Cl on Se's site in free-standing monolayer WSe2 (2H) under 2% biaxial compression was studied in r²SCAN+rVV10, where its q at EF = E_VBM + Eg/2 equals 1 e.

substitutional defect W_Te in an unsupported 2H-MoTe₂ sheet one monolayer thick was studied in r²SCAN+rVV10, where its q at EF = E_VBM + Eg/2 equals 0.00 e.

Within hybrid DFT (HSE06), an Fe atom at an interstitial site inside a suspended 1T-PtSe₂ monolayer is found to have a q at EF = E_VBM + Eg/2 of 0.00 e, a most positive stable charge state of 1 e and a lowest thermodynamically stable charge state of -1 e.

Within r²SCAN+rVV10, a single Ti adatom on a free-standing 2H MoS₂ monolayer with 2% in-plane biaxial compression is found to have a q at EF = E_VBM + Eg/2 of 1 e.